| Crystal | System | Theory | Remark | Mixing enthalpy ΔH_mix with respect to Al2PBr and Ga2PBr in the same 2D structure [meV/atom] |
|---|---|---|---|---|
| AlGaPBr | isolated sheet | rev-vdW-DF2 | doubtful: it includes the strain energy of another functional's geometry | -8.306 |